Relaxed structures from a DFT study of Zr(cyclo[CCHCHCHCH])Cl3 adsorbed on Si-terminated ZrSi2(021) (axes c < a < b)

They can include metastable forms and reference structures, such as a clean host or a free molecule. Learned potentials proposed many of the starting structures, and made any amorphous part.

A slab (C5Cl3H4Si36Zr19), relaxed in rev-vdW-DF2 with the first 30 atoms held:
67
Lattice="9.9472 0 0 -3.7619 9.2084 0 0 0 27.5" pbc="T T F"
Si 2.498 0.55 6
Si 4.559 3.619 6
Si 6.621 6.689 6
Si 7.399 1.712 6.352
Si -0.487 4.781 6.352
Si 1.575 7.851 6.352
Zr 9.669 0.187 7.045
Zr 1.783 3.256 7.045
Zr 3.845 6.326 7.045
Zr 4.782 1.242 7.301
Zr 6.844 4.311 7.301
Zr -1.041 7.381 7.301
Si -0.833 2.787 7.993
Si 1.229 5.856 7.993
Si 3.291 8.926 7.993
Si 2.007 0.879 8.345
Si 4.068 3.949 8.345
Si 6.13 7.018 8.345
Si 5.917 2.707 9.291
Si -1.969 5.777 9.291
Si 0.093 8.846 9.291
Si 8.756 0.8 9.642
Si 0.871 3.869 9.642
Si 2.932 6.939 9.642
Zr 3.141 2.345 10.335
Zr 5.202 5.414 10.335
Zr -2.683 8.484 10.335
Zr 6.14 0.33 10.591
Zr 8.202 3.4 10.591
Zr 0.316 6.469 10.591
Si 0.504 1.882 11.246
Si 4.634 8.03 11.247
Si 2.573 4.953 11.254
Si 5.405 3.051 11.708
Si -2.489 6.11 11.674
Si -0.412 9.202 11.674
Si 7.197 1.847 12.649
Si -0.64 4.887 12.563
Si 1.419 7.952 12.563
Si -3.599 9.1 12.879
Si 2.227 2.873 12.992
Si 4.368 6.061 12.991
Zr -1.246 7.519 13.625
Zr 4.559 1.342 13.785
Zr -0.398 2.478 13.838
Zr 6.667 4.481 13.785
Zr 1.696 5.542 13.848
Zr 3.74 8.64 13.838
Si 3.931 4.041 14.281
Si 1.716 0.868 14.489
Si 6.03 7.292 14.488
Si -0.771 5.012 14.894
Si 1.254 8.026 14.894
Si 7.091 1.919 15.03
C 3.014 4.657 15.886
H 1.797 2.84 16.442
H 4.238 6.472 16.438
Cl 4.072 1.123 16.575
Cl 6.688 5.016 16.575
C 2.356 3.715 16.771
C 3.639 5.624 16.769
Zr 4.817 3.448 16.943
C 2.594 4.086 18.108
C 3.387 5.266 18.107
H 2.242 3.554 18.989
H 3.748 5.795 18.987
Cl 5.691 2.861 19.096

A slab (C5Cl3H4Si36Zr19), relaxed in rev-vdW-DF2 with the first 30 atoms held:
67
Lattice="9.9472 0 0 -3.7619 9.2084 0 0 0 27.5" pbc="T T F"
Si 2.498 0.55 6
Si 4.559 3.619 6
Si 6.621 6.689 6
Si 7.399 1.712 6.352
Si -0.487 4.781 6.352
Si 1.575 7.851 6.352
Zr 9.669 0.187 7.045
Zr 1.783 3.256 7.045
Zr 3.845 6.326 7.045
Zr 4.782 1.242 7.301
Zr 6.844 4.311 7.301
Zr -1.041 7.381 7.301
Si -0.833 2.787 7.993
Si 1.229 5.856 7.993
Si 3.291 8.926 7.993
Si 2.007 0.879 8.345
Si 4.068 3.949 8.345
Si 6.13 7.018 8.345
Si 5.917 2.707 9.291
Si -1.969 5.777 9.291
Si 0.093 8.846 9.291
Si 8.756 0.8 9.642
Si 0.871 3.869 9.642
Si 2.932 6.939 9.642
Zr 3.141 2.345 10.335
Zr 5.202 5.414 10.335
Zr -2.683 8.484 10.335
Zr 6.14 0.33 10.591
Zr 8.202 3.4 10.591
Zr 0.316 6.469 10.591
Si 0.507 1.88 11.259
Si 2.567 4.957 11.274
Si 4.637 8.029 11.259
Si 5.421 3.038 11.659
Si -2.48 6.121 11.665
Si -0.419 9.191 11.667
Si 7.236 1.821 12.585
Si -0.644 4.895 12.583
Si 1.41 7.954 12.583
Si 2.243 2.901 13.009
Si 4.346 6.037 13.004
Si -3.56 9.071 12.958
Zr -1.249 7.52 13.645
Zr 4.578 1.363 13.678
Zr 6.654 4.456 13.667
Zr -0.388 2.478 13.838
Zr 3.744 8.631 13.841
Zr 1.682 5.55 13.859
Si 3.962 4.026 14.382
Si 1.786 0.933 14.519
Si 5.995 7.195 14.518
Si 7.059 1.943 14.924
Si -0.845 5.019 14.918
Si 1.221 8.087 14.918
C 3.043 4.643 15.944
H 1.633 2.952 16.437
H 4.093 6.571 16.462
C 2.064 3.911 16.724
C 3.36 5.814 16.738
Cl 4.247 1.524 17.267
Cl 6.377 4.691 17.364
Zr 4.231 3.82 17.926
C 1.824 4.598 17.934
C 2.624 5.773 17.943
H 1.15 4.278 18.727
H 2.669 6.509 18.743
Cl 4.173 3.781 20.281

A slab (C5Cl3H4Si36Zr19), relaxed in rev-vdW-DF2 with the first 30 atoms held:
67
Lattice="9.9472 0 0 -3.7619 9.2084 0 0 0 27.5" pbc="T T F"
Si 2.498 0.55 6
Si 4.559 3.619 6
Si 6.621 6.689 6
Si 7.399 1.712 6.352
Si -0.487 4.781 6.352
Si 1.575 7.851 6.352
Zr 9.669 0.187 7.045
Zr 1.783 3.256 7.045
Zr 3.845 6.326 7.045
Zr 4.782 1.242 7.301
Zr 6.844 4.311 7.301
Zr -1.041 7.381 7.301
Si -0.833 2.787 7.993
Si 1.229 5.856 7.993
Si 3.291 8.926 7.993
Si 2.007 0.879 8.345
Si 4.068 3.949 8.345
Si 6.13 7.018 8.345
Si 5.917 2.707 9.291
Si -1.969 5.777 9.291
Si 0.093 8.846 9.291
Si 8.756 0.8 9.642
Si 0.871 3.869 9.642
Si 2.932 6.939 9.642
Zr 3.141 2.345 10.335
Zr 5.202 5.414 10.335
Zr -2.683 8.484 10.335
Zr 6.14 0.33 10.591
Zr 8.202 3.4 10.591
Zr 0.316 6.469 10.591
Si 0.508 1.894 11.306
Si 2.569 4.952 11.269
Si 4.631 8.025 11.269
Si 5.414 3.039 11.648
Si -2.436 6.111 11.645
Si -0.415 9.174 11.658
Si 1.437 7.949 12.543
Si 7.265 1.817 12.568
Si -0.628 4.861 12.584
Si 4.312 5.968 13.015
Si -3.546 9.092 13.026
Si 2.267 2.921 13.056
Zr 4.577 1.375 13.613
Zr 6.661 4.434 13.611
Zr -1.202 7.508 13.688
Zr 3.733 8.654 13.8
Zr 1.689 5.561 13.862
Zr -0.388 2.466 14.004
Si 6.034 7.056 14.389
Si 1.926 0.924 14.5
Si 3.903 4.059 14.562
Si 6.955 2.002 14.876
Si -0.84 5.038 14.907
Si 1.275 8.088 14.873
H 7.944 0.059 16.11
C 5.605 7.479 16.177
Cl -0.136 2.344 16.734
Cl -0.855 7.785 16.724
C 4.765 8.529 16.676
Zr 0.911 0.052 17.035
H 6.923 6.066 17.317
C 6.216 6.893 17.337
C 4.877 8.595 18.087
C 5.775 7.575 18.491
H 8.149 0.112 18.733
Cl 1.798 0.792 19.111
H 6.102 7.384 19.51

A slab (C5Cl3H4Si36Zr19), relaxed in rev-vdW-DF2 with the first 30 atoms held:
67
Lattice="9.9472 0 0 -3.7619 9.2084 0 0 0 27.5" pbc="T T F"
Si 2.498 0.55 6
Si 4.559 3.619 6
Si 6.621 6.689 6
Si 7.399 1.712 6.352
Si -0.487 4.781 6.352
Si 1.575 7.851 6.352
Zr 9.669 0.187 7.045
Zr 1.783 3.256 7.045
Zr 3.845 6.326 7.045
Zr 4.782 1.242 7.301
Zr 6.844 4.311 7.301
Zr -1.041 7.381 7.301
Si -0.833 2.787 7.993
Si 1.229 5.856 7.993
Si 3.291 8.926 7.993
Si 2.007 0.879 8.345
Si 4.068 3.949 8.345
Si 6.13 7.018 8.345
Si 5.917 2.707 9.291
Si -1.969 5.777 9.291
Si 0.093 8.846 9.291
Si 8.756 0.8 9.642
Si 0.871 3.869 9.642
Si 2.932 6.939 9.642
Zr 3.141 2.345 10.335
Zr 5.202 5.414 10.335
Zr -2.683 8.484 10.335
Zr 6.14 0.33 10.591
Zr 8.202 3.4 10.591
Zr 0.316 6.469 10.591
Si 2.566 4.958 11.25
Si 0.508 1.87 11.258
Si 4.646 8.031 11.257
Si 5.424 3.039 11.641
Si -2.475 6.152 11.693
Si -0.446 9.173 11.692
Si 7.226 1.828 12.595
Si -0.653 4.893 12.59
Si 1.409 7.964 12.588
Si 2.235 2.944 12.962
Si 4.306 6.026 12.961
Si -3.5 9.034 13.049
Zr 4.554 1.397 13.653
Zr 6.614 4.464 13.653
Zr -0.383 2.446 13.814
Zr 1.662 5.567 13.841
Zr -1.221 7.503 13.81
Zr 3.777 8.639 13.813
Si 1.867 1.056 14.525
Si 3.88 4.076 14.452
Si 5.916 7.081 14.522
Si 7.029 1.96 14.939
Si -0.894 4.895 14.932
Si 1.317 8.187 14.93
C 2.842 4.776 15.96
Cl -1.485 7.679 16.445
H 1.554 3.009 16.523
H 3.988 6.646 16.494
C 2.072 3.915 16.834
C 3.35 5.826 16.819
Zr 0.745 6.187 16.956
C 2.144 4.403 18.148
C 2.936 5.589 18.139
Cl -0.934 4.977 18.214
Cl 1.237 8.217 18.185
H 1.667 3.959 19.017
H 3.171 6.21 18.998
